Computed values

Ga2AlP3 (I-4m2)
functional: PBEsol
shear modulus (Hill average): 50.55 GPa
Young's modulus (Hill average): 126.7 GPa
elastic constant C11: 162.4 GPa
elastic constant C12: 32.30 GPa
elastic constant C13: 62.25 GPa